Calculated properties

Task: estimate the DFT-r2SCAN result for orthorhombic In3Al2P4Sb (Imm2, no. 44).
Answer: enthalpy of formation -0.42 eV per atom

Q: What does rVV10 give for WTi3SSe7 (P3m1)?
A: The DOS near E_F (about ±0.4 eV) is 0.436 states/eV per atom, the polycrystalline shear modulus in the Voigt-Reuss-Hill approximation is 18.57 GPa, the polycrystalline Young's modulus (Hill) is 48.59 GPa, the C11 is 129.9 GPa, the C12 is 43.11 GPa and the C13 is 15.73 GPa.

Task: estimate the DFT-HSE06 result for tetragonal LiIn2SbS2 (I-4m2, no. 119).
Answer: calculated E_gap 0.71 eV

Task: estimate the DD-r²SCANH result for pyrochlore-type Sc2Si2O7 (at 4 GPa).
Answer: calculated E_gap 6.81 eV